{"formula": "Ti3Mo5", "sg": "Im-3m", "xc": "DFT-r2SCAN", "B_0 [GPa]": 204}
{"formula": "Ba2PtCu", "sg": "Amm2", "xc": "PET-OMAD-S (machine-learned potential)", "B_0 [GPa]": 34}